* O3OsPb [Fd-3m]: r2SCAN DOS at the Fermi level 0.47 per eV per atom
* Fe4NbW [P-3m1]: r2SCAN DOS at the Fermi level 0.80 per eV per atom
* Au2Bi5Sr4 [P2/m]: r²SCAN+rVV10 DOS at the Fermi level 0.40 per eV per atom
* Ge2MgRh [Cmcm]: r2SCAN DOS at the Fermi level 0.33 per eV per atom